Computed values

intermetallic SrNiCu2(10-10) surface in R-3m, #166, 3.6 Å film
functional: HSE06
work function: 3.9 eV

intermetallic Ca2AgCu3Sn4 in P-4m2, #115, neutral vacant Ca site, 30-atom cell
functional: HISS
density of states within about 0.4 eV of the Fermi energy: 0.363 states/eV per atom

intermetallic Mg4Co(001) surface in C2/c, #15, 15.6 Å film
functional: HSE06
density of states within about 0.2 eV of the Fermi energy: 0.337 states/eV per atom
spin polarization ratio near the Fermi energy: -1.72 %
largest on-site spin moment: 1.734 μB

Ge2La2N2PdPt in P-4m2, #115
functional: PBEsol
average volume per atom: 17 Å3/atom

TaSn2 in P3112, neutral O interstitial, 27-atom cell
functional: MVS
density of states within about 0.4 eV of the Fermi energy: 0.351 states/eV per atom

copper(III) oxide (Cu2O3) in Fdd2, #43, Pd incorporated on the Cu sublattice, 1 in 12
functional: r²SCAN
a-axis lattice constant: 9.717 Å
length of lattice vector b: 12.23 Å
c: 3.289 Å
doped-site bond distance d_avg, averaged over the 4 nearest neighbours: 1.984 Å
ΔV_atom/V_atom: -0.538 %

INZn2(100) surface in Pnma, #62, 9.5 Å film
functional: BEEF-vdW
EA: 4.8 eV

YScInAl in P4mm, Cd substituting for In, 1 in 8
functional: r²SCAN
substitution energy: 0.2 eV

intermetallic Mn2Fe4Co(11-20) surface in R3m, #160, 4.9 Å film
functional: PBEsol
remark: doubtful
density of states within about 0.2 eV of the Fermi energy: 1.217 states/eV per atom
spin polarization ratio near the Fermi energy: -19.46 %
largest on-site spin moment: 2.850 μB

C2Cr3N2Ni3 in Cm, #8
functional: PBEsol
density of states within about 0.4 eV of the Fermi energy: 0.771 states/eV per atom
spin polarization ratio near the Fermi energy: 0.04 %
largest on-site spin moment: 0.501 μB

intermetallic PdCu2(001) surface in I4/mmm, #139, 17.8 Å film
functional: TM
work function: 4.5 eV

Pt4SSe5Te2 in P3m1, As substituting for Te (site 1 of 2), 1 in 6
functional: r2SCAN+D3(BJ)
density of states within about 0.4 eV of the Fermi energy: 0.261 states/eV per atom

MoSi2-type AlCr2
functional: r2SCAN+rVV10
density of states within about 0.4 eV of the Fermi energy: 0.707 states/eV per atom

Cd5S7TeZn3 in Cm, #8, neutral vacant Cd site (site 2 of 3), 32-atom cell
functional: PBEsol
remark: doubtful
net spin magnetization integrated over the cell: 0.295 μB
largest on-site spin moment: 0.096 μB

intermetallic HfCu2 in P6/mmm, #191
functional: r²SCAN
density of states within about 0.4 eV of the Fermi energy: 0.506 states/eV per atom

K4CdBr6 in R-3c, neutral K vacancy (6-fold site), 44-atom cell, from the pure elements
functional: PET-OMat-S (machine-learned potential)
E_form: 3.2 eV

Ga5N2P3(100) surface in Imm2, #44, 3.6 Å film
functional: HSEsol
ionization potential (IP): 6.3 eV

VOF in P41212, (001) surface, 12.1 Å film
functional: r2SCAN+D3(BJ)
largest on-site spin moment: 1.745 μB

MgAlInSnO6 in R3
functional: rSCAN
remark: doubtful: it includes the strain energy of another functional's geometry
E_form: -2.4 eV/atom

cerium sesquisulfide (Ce2S3), (001)-oriented slab, about 8 Å thick
functional: PBEsol
density of states within about 0.2 eV of the Fermi energy: 2.909 states/eV per atom
spin polarization ratio near the Fermi energy: 93.74 %
largest on-site spin moment: 0.866 μB

Ti3Ir2NiIn2Al in Amm2
functional: r2SCAN+rVV10
E_form: -0.7 eV/atom

F4H4O2RbV in C2/c, #15, neutral vacant H site (site 1 of 2), 24-atom cell
functional: r2SCAN+D3(BJ)
net spin magnetization integrated over the cell: 3 μB
largest on-site spin moment: 1.578 μB

Ca2MgNi2 in Immm, (100) surface, 8.3 Å film
functional: r²SCAN
nearest-neighbor distance averaged over all atoms: 2.579 Å
film thickness (nucleus to nucleus): 6.377 Å
smallest interatomic separation: 2.274 Å

Mg2ScCd in I4/mmm
functional: r2SCAN-L
average volume per atom: 22 Å3/atom